Computed values

VTa2C3 in P-3m1
functional: PBE
density of states within about 0.2 eV of the Fermi level: 0.422 states/eV per atom

ReMoS₄, two-dimensional crystal, uniaxial strain εyy = +0.8%, y in-plane and ⊥ shortest lattice vector
functional: PBE
density of states within about 0.2 eV of the Fermi level: 0.490 states/eV per atom

orthorhombic Hf₂CSi in Pmmn, at p = 3 GPa
functional: AM05
density of states within about 0.2 eV of the Fermi level: 0.262 states/eV per atom

monoclinic TiVWGe₆ in P2
functional: r²SCAN
density of states within about 0.2 eV of the Fermi level: 0.438 states/eV per atom